Simulation summary

| crystal | symmetry | case | method | result |
|---|---|---|---|---|
| LiLuS<sub>2</sub> | R-3m, rhombohedral | -3% biaxial strain in the (0001) plane | PBEsol | hole mass (harmonic mean over directions) 0.493 m_e; energy relative to the unstrained cell 16.32 meV/atom; mean in-plane stress, positive in tension -4.868 GPa |
| Sn<sub>4</sub>SiGe<sub>3</sub> | R3m, rhombohedral | - | LAK | volume 30.2 Å³/atom |